crystal & case & method & remark & minimum log10 ratio of the uptake rate on Ru(0001) to that on ZrO2 at 150 °C & minimum log10 ratio of the uptake rate on Ru(0001) to that on ZrO2 at 250 °C & minimum log10 ratio of the uptake rate on Ru(0001) to that on ZrO2 at 350 °C & orders of magnitude by which uptake on Ru(0001) is faster than on ZrO2 at 150 °C, upper limit & orders of magnitude by which uptake on Ru(0001) is faster than on ZrO2 at 250 °C, upper limit & orders of magnitude by which uptake on Ru(0001) is faster than on ZrO2 at 350 °C, upper limit \\
\hline
bare Ru(0001) surface against a hydroxylated ZrO2(-111) surface of the monoclinic phase, with 4.5 bridging OH per nm² & initial uptake of RuO4 with no inhibitor, precursor partial pressure 10 Pa & transition-state theory on optB88-vdW//r²SCAN+rVV10 (no better than guessing on published processes) & r2SCAN+rVV10 missed its lab check on sticking probabilities; first steps on ideal surfaces, not a film's selectivity; the limits are for a further step that takes 1 s or no time; this approach missed its lab check on selectivity; uptake on Ru(0001) may be too high & 0.0 & 1.8 & 2.1 & 5.5 & 7.7 & 9.2 \\